Computed values

According to r2SCAN+rVV10, the reaction Se-Se + HCl → Se-Cl + H-Se of one molecule with one Se-Se bond in a-As<sub>2</sub>Se<sub>3</sub> (at one 2.36 Å bond picked for a low transition state, with the attacked Se bonded to 1 Se and 1 As, and the leaving Se to 1 Se and 1 As at an angle of 99° to the bond, at the transition state) (remark: a learned potential made the glass; other bonds change too; the highest of 2 saddles; a higher saddle may lie on the way) has a Bader charge of the attacked Se of -0.12 e, a Bader charge of the leaving Se of 0.03 e, a Bader charge of the molecule's Cl of -0.66 e and a Bader charge of the transferred H of 0.01 e.